First-principles data

Compound  Symmetry  System  Functional  Remark  Result
Tl₂ThF₆  P6̄2m, hexagonal  -  DFT (PBEsol)  doubtful  hole mass (harmonic mean over directions) 1.754 m_e
ScTeBr  C2/m  -  DD-r2SCANH  -  calculated band gap 2.55 eV
RbKO2  C2/c  +0.75% uniaxial strain along [001]  DFT (r2SCAN)  without LO-TO splitting  highest zone-center phonon 834 cm⁻¹
Na2GeBr2Cl2  Cmmm  -  DFT (r2SCAN)  -  longest distance from Br to its first shell of neighbours 2.973 Å
BiCdCs  P4/nmm, tetragonal  -  hybrid DFT (HSE06)  -  formation energy -0.41 eV per atom
Sr3Ti2GeO9  P-3m1  -  hybrid DFT (HSE06)  -  calculated band gap 3.94 eV
Sn₃CSi  R3m, rhombohedral  -  DFT (r2SCAN)  -  formation energy 0.58 eV per atom
CdPt₂Sc  Fmmm, orthorhombic  -  HISS  -  density of states within about 0.4 eV of the Fermi level 0.255 states/eV per atom; highest zone-centre vibration of the computed cell 280.1 cm⁻¹
Rb₄CsICl₄  Imm2, orthorhombic  -  PET-OMAD-S (machine-learned potential)  -  volume 39.0 Å³ per atom
AlZn₂Y₄Cd  R3̄m, rhombohedral  -  hybrid DFT (HSE06)  -  calculated band gap 0.00 eV
AlPdAgZr  I4̄m2, tetragonal  same cell size and shape as ZrRhPdAl  DFT (r2SCAN)  -  mean distance to the nearest neighbour 2.778 Å; mean distance from the Ag site to its 12 nearest neighbours 2.836 Å
AuLaS₂  P2₁/m, monoclinic  +3.6% axial strain in the [100] direction  DFT (PBEsol)  -  longest distance from La to its first shell of neighbours 2.901 Å; mean transverse strain -0.985 %
AlInS₂  C2/c, monoclinic  -  PET-OMAD-S (machine-learned potential)  -  shear modulus (Hill average) 11.50 GPa; Young's modulus (Hill average) 29.81 GPa; Poisson's ratio (Hill average) 0.297; longitudinal speed of sound in a polycrystal 3.284 km/s; transverse speed of sound in a polycrystal 1.766 km/s; elastic Debye temperature 205.8 K
GaB3As2PSb  Cm  -  DFT (LDA)  -  shear modulus (Hill average) 87.50 GPa; Young's modulus (Hill average) 209.1 GPa; Poisson's ratio (Hill average) 0.195; Vickers hardness (empirical estimate) 13.21 GPa; longitudinal speed of sound in a polycrystal 6.596 km/s
Zr₅CN₄  P6̄m2, hexagonal  -  rev-vdW-DF2  doubtful: it includes the strain energy of another functional's geometry  formation energy -1.32 eV per atom
Ag₃TiTe₄  P4̄3m, cubic  -  DFT (PBEsol)  -  volume 31.0 Å³ per atom